Mg3ZnO4 (space group R-3m), +1% uniaxial strain along [0001] by rigid-ion Morse (force field) -> energy relative to the unstrained cell 0.834 meV/atom, uniaxial stress, positive in tension 2.791 GPa
Ba3Sn2 (space group P43212, tetragonal), -0.5% uniaxial strain along [001] by DFT (r2SCAN) -> energy relative to the unstrained cell 0.198 meV/atom, uniaxial stress, positive in tension -0.243 GPa